monoclinic Al4Si2C5 [P21/c] by HSEsol -> ΔHf -0.21 eV atom⁻¹
rhombohedral NaLaTi2O6 [R32] by HSE06 -> computed minimum vertical gap between the valence and conduction bands 3.73 eV, mass density 5.15 g/cm³, energy above the lowest-energy combination of other phases 27 meV atom⁻¹
(51-1) monoclinic Ga9Ge2SiBiAs5 surface [C2] by r2SCAN -> specific surface energy 0.66 J/m²
TmMnFe5Sn6 [Cmm2] by r2SCAN -> bulk modulus 97 GPa
MgNiCrO4 [P4122] by r²SCAN+U -> mass density 4.59 g/cm³, energy above the lowest-energy combination of other phases 56 meV atom⁻¹
monoclinic ScMgHf14C8N8 [Pm] by r2SCAN -> net magnetic moment μ 0.00 μB per atom
cubic Ag2Ru2O7 [Fd-3m] by r2SCAN -> elastic shear modulus 88 GPa, Young's modulus E 226 GPa
rhombohedral RbLa4As2Te3 [R3m] by r2SCAN -> computed band gap 0.00 eV
orthorhombic SnSi2O5 [Pnna] by HSE06 -> volume per atom 14.0 Å³ per atom
tetragonal CsTi4Ru10Al4As2 [I4/mmm] by r2SCAN -> weighted surface energy γ̄ (Wulff shape) 0.72 J/m², surface area fraction of the dominant form on the equilibrium crystal shape 74 %, degree of flatness of the equilibrium particle shape 5.94, particle elongation (Gibbs–Wulff construction) 1, equilibrium morphology sphericity 0.58, 5 nm particle formation energy -0.557 eV atom⁻¹
(010) triclinic Cu2TaO4 surface [P-1] by r²SCAN+U+rVV10 -> specific surface energy 0.56 J/m²
tetragonal Ba4PtSe3 [I4/mmm] by r²SCAN+rVV10 -> volume per atom 35.1 Å³ per atom
trigonal HfAl4C4 [P-3m1] by HSE06 -> net magnetic moment μ 0.00 μB per atom
AlGeS3 [R-3] by r²SCAN+rVV10 -> mass density 3.28 g/cm³, energy above the lowest-energy combination of other phases 44 meV atom⁻¹, cohesive energy per atom 4.17 eV atom⁻¹
tetragonal Mg2CdZn2S5 [I-4m2] by r2SCAN -> mass density 3.44 g/cm³, energy above the lowest-energy combination of other phases 25 meV atom⁻¹, cohesive energy per atom 3.41 eV atom⁻¹
monoclinic Ca2Ni3O8 [C2/m] by r²SCAN+U+rVV10 -> mass density 4.49 g/cm³
(11-20) hexagonal Hf3Ta2Si3B surface [P63/mcm] by r2SCAN -> vacuum work function 4.33 eV
orthorhombic LaBi2Cu3O3S3 [Pmmn] by HSE06 -> computed band gap 2.15 eV
orthorhombic Rb6Cu3MnTa2Se4S8 [Fddd], V(Cu)^0 defect, Cu-rich by r2SCAN -> defect formation enthalpy ΔHf 1.63 eV
hexagonal Hf3In2B4 [P-6m2] by r2SCAN -> bulk modulus 153 GPa
tetragonal Cu2CdHfS4 [I-4], P(S) defect by the study of a defect (r²SCAN, against HSE06's band edges) -> ΔEf of the defect at midgap under optimal growth conditions for its formation 1.55 eV
Lu15MgTi7TaO40 [P1] by r²SCANh -> volume per atom 13.8 Å³ per atom
(511) orthorhombic W8MnAl surface [Cmmm] by r2SCAN -> vacuum work function 4.85 eV
monoclinic KYMnWO6 [P21] by HSE06 -> computed minimum vertical gap between the valence and conduction bands 3.67 eV, mass density 5.68 g/cm³, energy above the lowest-energy combination of other phases 33 meV atom⁻¹
monoclinic Ag3PaO4 [C2/m] by r2SCAN -> volume per atom 14.9 Å³ per atom
tetragonal Zr3Ge [P42/n] by r2SCAN -> lowest energy change on exchanging the positions of two dissimilar atoms 3.03 eV
GaTaO4 [I41md] by r2SCAN -> elastic shear modulus 109 GPa, Young's modulus E 283 GPa
monoclinic Sr2ZnGe [P21/m] by r2SCAN -> net magnetic moment μ 0.00 μB per atom
hexagonal HfZr3SnB2N2 [P63mc] by PBEsol -> ΔHf -1.34 eV atom⁻¹
monoclinic PtSbI [P21/m] by HSE06 -> computed band gap 0.13 eV
(100) monoclinic Sr4Sn2RuO10 surface [P21/c] by r2SCAN -> specific surface energy 0.75 J/m²
monoclinic LiSr2Mg2ScN4 [P21] by r2SCAN -> ΔHf -1.02 eV atom⁻¹